Simulation summary

DFT-PBE gives MoW2GeSi5 (Cm, monoclinic) (biaxially strained by +1.5% in the (001) plane, cell otherwise fixed) (remark: doubtful) a density of states within about 0.2 eV of the Fermi level of 0.115 states/eV per atom. DFT-r2SCAN predicts that SnGaB2 (R-3m, rhombohedral) (7.5 GPa) has a density of states within about 0.2 eV of the Fermi level of 0.346 states/eV per atom and a mean Fermi velocity of 12.56 10⁵ m/s.